DFT results

hexagonal La2O3 (P-3m1), Zr on La's site next to interstitial H, charge 0, on the O site with 4 La at 2.37 to 2.45 Å | r2SCAN (remark: such values missed their lab check, which had only other elements) | La 3d binding energy shift relative to defect-free bulk in the initial-state approximation (single atom 1.9 Å from the defect centre): 0.04 eV | La 3d BE(defective) − BE(pristine), initial state only, 2-atom mean for the lower-valued of 2 kinds of site at 3.3 Å from the defect centre: 0.02 eV | initial-state ΔEB(La 3d) w.r.t. perfect crystal (one atom at r = 3.3 Å from defect center, higher-valued of 2 site types at this r): 0.21 eV | La 3d binding energy shift relative to defect-free bulk in the initial-state approximation (single atom 3.4 Å from the defect centre): 0.19 eV | La 3d binding energy shift relative to defect-free bulk in the initial-state approximation (single atom 4.3 Å from the defect centre): 0.24 eV | La 3d binding energy shift relative to defect-free bulk in the initial-state approximation (single atom 4.4 Å from the defect centre): -0.23 eV